F2O6P2Zr, neutral vacancy on the fluorine sublattice in a sheet, 33-atom cell / r²SCAN (remark: doubtful) / EA 4.1 eV
barium gold germanide (Ba2Au6Ge3) (space group No. 189), (10-10) face, 13.6 Å film / GGA-PBEsol / surface energy σ 0.6 J/m^2
CaMg3O4 (space group Cmmm), Y substituting for Ca, 1 in 6 / r²SCAN / unit-cell parameter a 6.235 angstrom / b lattice parameter 8.794 angstrom / unit-cell parameter c 3.108 angstrom / average nearest-neighbor distance at the 6-coordinate dopant site 2.250 angstrom / relative change in mean atomic volume 1.830 %
NbSe7TeW3 (space group No. 156), sulfur-for-selenium substitution (site 4 of 7), 1 in 21 / r2SCAN+SOC (remark: doubtful: it includes the strain energy of another functional's geometry) / substitutional energy -0.5 eV
scandium thallium boride (Sc3TlB) (space group No. 221) / HSE12s / N(E) within ~0.4 eV of E_F 0.653 states/eV per atom
yttrium niobium silicide (YNbSi) (space group No. 139), (001) face, 15.5 Å film / BEEF-vdW / N(E) within ~0.2 eV of E_F 0.866 states/eV per atom
zirconium oxide (Zr3O), thin film exposing the (11-20) face, about 11 Å thick, with Ti for the outermost Zr / r²SCAN / N(E) within ~0.2 eV of E_F 0.635 states/eV per atom / spin polarization ratio near the Fermi energy 12.62 % / highest spin magnetic moment among all atomic sites 1.142 μ_B
Ta6Nb (space group C2/m) / HSE03 / theoretical bandgap energy 0.0 eV
GeHfN4Si (space group No. 8), tin-for-hafnium substitution (6-fold site), 1 in 4 / HSE (remark: doubtful: it includes the strain energy of another functional's geometry) / substitutional energy 4.5 eV
intermetallic Mg3Sc4 (space group No. 69) / GGA-PBEsol / theoretical bandgap energy 0.0 eV
As4BiPt4Sb3 (space group No. 146) / GGA-PBEsol / reflectance at 589 nm 57.71 % / real part of the complex refractive index at 589 nm 5.204 / extinction coefficient at 589 nm 3.276 / real part of the complex refractive index at 193 nm 1.386 / extinction coefficient at 193 nm 2.354
intermetallic LaYPd6 (space group No. 123), zirconium-for-yttrium substitution, 1 in 4 / r²SCAN / N(E) within ~0.4 eV of E_F 0.287 states/eV per atom